crystal  space group  system  method  result
MgZn$_{2}$Te$_{3}$  Cmc2$_{1}$  -  CAM-B3LYP  calculated bandgap 5.06 eV
CaLuZn  I4mm  at the lattice parameters of CaLaZn  WC  near-Fermi-level density of states (DOS, window half-width ≈ 0.2 eV) 0.922 states/eV per atom; ⟨v$_{F}$⟩ 3.214 10⁵ m/s